Simulation summary

Q: What does r2SCAN give for MgCu2-type ZrZn₂?
A: The plasma energy ħω_p is 4.19 eV, the rms band velocity at the Fermi level is 5.01 ×10⁵ m/s, the ρλ is 14.8 ×10⁻¹⁶ Ω m² and the charge-current spin polarization Pj is 2 %.

Q: What does r2SCAN give for ScHfAg4 (space group P4/mmm)?
A: The calculated energy band gap is 0.00 eV.

Q: What does r2SCAN give for tetragonal BaCaRh₂N₂ (space group P4̄m2)?
A: The imaginary part of the dielectric constant due to interband transitions at 0.5 eV is 26, the imaginary part of the dielectric constant due to interband transitions at 0.75 eV is 27, the imaginary part of the dielectric constant due to interband transitions at 1 eV is 12, the imaginary part of the dielectric constant due to interband transitions at 1.25 eV is 8.9, the imaginary part of the dielectric constant due to interband transitions at 1.5 eV is 6.7 and the imaginary part of the dielectric constant due to interband transitions at 2 eV is 4.1.

Task: estimate the r2SCAN+U result for orthorhombic CaMn₂O(PO₄)₂ (space group Pnma).
Answer: saturation magnetic polarisation Js 0.56 T

Q: What does HSE06 give for rhombohedral Li₂IrCl₆ (space group R3̄)?
A: The maximum magnitude of the atomic-sphere moment μ(Ir) is 0.61 μB.

Task: estimate the r2SCAN result for tetragonal ScRhGaAl₄ (space group P4/mmm).
Answer: CIE 1976 lightness 77, CIELAB red-green coordinate a* 0.00, colour coordinate b* 2 and chroma C* 2

Q: What does r2SCAN give for tetragonal MgNiSi (space group P4/nmm)?
A: The imaginary part of the dielectric constant due to interband transitions at 0.5 eV is 57, the imaginary part of the dielectric constant due to interband transitions at 0.75 eV is 30, the imaginary part of the dielectric constant due to interband transitions at 1 eV is 20, the imaginary part of the dielectric constant due to interband transitions at 1.25 eV is 9.7, the imaginary part of the dielectric constant due to interband transitions at 1.5 eV is 6.4 and the imaginary part of the dielectric constant due to interband transitions at 2 eV is 7.7.

Task: estimate the r2SCAN result for rhombohedral YbSbO₃ (space group R3̄).
Answer: calculated energy band gap 0.43 eV